[rev-vdW-DF2] coherent epitaxial Nb film on Ag(100) (remark: the same calculation in r2SCAN+rVV10 missed its lab check on wetting): film growth energy per atom for ML 1 with unstrained bulk metal as the reference (negative sign = wetting) = 1.39 eV, formation energy of the first monolayer per unit area, from the bulk metal and the bare substrate = 2.63 J m-2, energy per atom to bury the first monolayer beneath the top substrate layer = -0.75 eV
[r²SCAN] Sc-doped tetragonal (P42/nmc) Hf₀.₅Zr₀.₅O₂ with Sc on 6.25% of cation sites and compensating vacancies on 1.56% of O sites, epitaxial constraint: polar phase (001), biaxial strain 0%, orientation of lowest energy for this phase, 1 SQS, Hf₁₅Zr₁₅Sc₂O₆₃ (remark: not checked against measurements): theoretical electronic band gap (counting any defect levels) = 4.5 eV
[RPBE ΔSCF on r2SCAN+rVV10 geometries] Ru(0001)-(1×1)-H with H in all fcc hollows, Cl atom (bonded to 3 Ru of the surface) of reacted Cl2 (split into 2 × Cl (on Ru)), areal coverage of 0.99 per square nanometer (remark: other products may be lower): Cl 2p3/2 core-level binding energy (CLBE, Fermi-level reference, aligned to one measured peak) = 198.67 eV
[HSE06] monoclinic HfO₂, (Hᵢ–W_Hf) defect complex, most favourable atomic arrangement for each defect charge (remark: not checked against measurements): charge-state -1 relaxation volume, Fermi level pinned to the valence band edge = 2.5 Å³, relaxation volume in charge state -1 with the Fermi level at the conduction band minimum = 2.4 Å³
[r2SCAN+rVV10 with HSE06 band edges] GaSb, point defect Bᵢ, under the most favourable growth conditions for the dopant, Δμ_B = 0 eV relative to the elemental phase (remark: an unsure finite-size correction; a lower state may be missing; the guest may have taken a host atom's site; not checked against measurements): defect formation energy at the valence band maximum (q = +1) = 3.27 eV, formation energy with the Fermi level at midgap = 3.71 eV
[r2SCAN-D4//ωB97X-D3(BJ)] gaseous LaCp, name: (cyclopentadienyl)lanthanum (remark: a ground state's spin is unsure): E_el(S = 1) − E_el(S = 0) = -0.06 eV
[harmonic transition-state theory on r2SCAN+rVV10//rev-vdW-DF2] SiBr₃I_ads → SiBr₃_ads + I_ads on silicon-terminated NbSi₂(101̄2) (remark: the same calculation in rev-vdW-DF2 missed its lab check on barriers): log10 of the forward rate constant in s⁻¹ at 200 °C = 10.3, log10 of the forward rate constant in s⁻¹ at 300 °C = 10.7, log10 of the forward rate constant in s⁻¹ at 400 °C = 11.0, log10 of the reverse reaction rate per site in s⁻¹ at unit coverages and 300 °C = -3.1, common logarithm of the reaction probability per molecule striking the surface from the gas at 300 °C = -1.1
[r2SCAN+rVV10] a-Al₂O₃ with a surface OH coverage of 7.2 per nm², reaction HfCpCl3 → Hf(C5H5)Cl2* + Cl* (with one of the surface's OH pulled off it and onto the Hf in the product's settled form; HfCpCl3 = trichloro(cyclopentadienyl)hafnium), 1.11 nm² supercell (remark: this method missed its lab check on barriers; includes a surface proton's move; one patch of a glass that a learned potential made; other bonds change too; the saddle may be that of another motion; the slab has a lower form): activation barrier relative to the adsorbed state = 0.90 eV